| Crystal | Symmetry | System | Theory | Electron affinity [eV] |
|---|---|---|---|---|
| Bi<sub>3</sub>SbTe<sub>6</sub> | Pm | 2D slab, 1 layer thick | HSE06 | 4.23 |